DFT results

According to r2SCAN-D4/SMD//B3LYP-D4, Ta–O bond cleavage in TaO(OH)2-OTaO(OH)2 (a cluster model of Ta2O5) by H2PO4⁻ in aqueous solution (3 additional explicit waters, etchant concentration 1 mol/L, via initial coordination of the entering group to the metal) (remark: this method missed its lab check; rough, as its top isn't a saddle; the metal has fewer neighbors than in many solids, so may react far more easily than its film; the metal may hold too few waters; ωB97M-V's barriers on metals are below measured ones; forms with a further bridge, which can be much lower, were left out) has a Gibbs energy of activation at 25 °C taken as the largest increase from the reactants or any preceding minimum of 50.3 kJ mol⁻¹ and a log10 of the per-bond transition state theory rate in s⁻¹ at 25 °C in 1 M etchant of 4.0. At the r2SCAN+rVV10 level, one tin atom on free-standing monolayer 1H-WSe2 with one tungsten vacancy (remark: this method missed its lab check) shows a −ΔE_ads at the most stable site, relative to the free atom of 4.82 eV, a ΔETS for atom permeation, referenced to the gas-phase atom of -2.64 eV, an energy of the Sn atom at its global minimum site, bulk Sn as reference of -1.43 eV, a formation energy of the pass-through transition state, referenced to bulk Sn of 0.75 eV, an energy relative to an adatom on the pristine sheet at its deepest site of -3.84 eV and a relative energy of the pass-through transition state (zero: adatom on pristine sheet) of -1.66 eV. At the DFT (PBEsol) level, intergranular diffusion of S along the Σ5 (210)[001] symmetrical tilt boundary in fcc Ag (remark: the same calculation in r2SCAN missed its lab check) shows a total activation energy for diffusion along [1-20] of 0.64 eV. At the HSE06-D3(BJ)//r2SCAN+rVV10 level, the etch step *Sr + *OH + HF(g) + NH3(g) → *Sr-F + H2O(g) + NH3(g) (HF turning OH into H2O, with NH3 as the proton's relay, with its F going to Sr) on hydroxylated tetragonal SrTiO3(001), SrO-ended, with 3.3 OH that bridge two Sr and 3.3 lattice OH per nm² (1.21 nm² supercell) (remark: not checked against measurements; the surface is metastable, as it has a lower form) shows a total co-adsorption energy of the two molecules in the initial state, negative for binding of -1.44 eV, a ΔE (separated reactants → separated products) of -0.75 eV, a ΔE_rxn (separated reactants → adsorbed products, before desorption) of -1.99 eV and a total desorption energy of both volatile products of 1.25 eV. At the ωB97M-V//PBE0-D3(BJ) level, gaseous Ir(acac)(cod) (acac: acetylacetonato, cod: 1,5-cyclooctadiene) shows a spin multiplicity of the lowest-energy spin state of 1. At the ωB97M-V//ωB97X-D3(BJ) level, gaseous IrCl3 (name: iridium trichloride) (remark: not checked against measurements) shows a vertical ionization potential of 9.90 eV and a vertical EA of 3.29 eV. According to ωB97M-V//ωB97X-D3(BJ), Cl⁻ formation from gaseous RuFCl2 by electron-induced ion-pair dissociation, leaving RuFCl⁺ (remark: not checked against measurements) has a minimum energy thermochemically required for the reaction at 0 K of 8.86 eV. According to rev-vdW-DF2, the dissociation step CH3NH2(ad) → CH3(ad) + NH2(ad) on β-Mo2N(001) with mixed Mo/N termination (remark: this method missed its lab check) has a forward activation barrier from the adsorbed reactant of 2.10 eV and an Ea,app (from the gas-phase reactant) of 0.62 eV.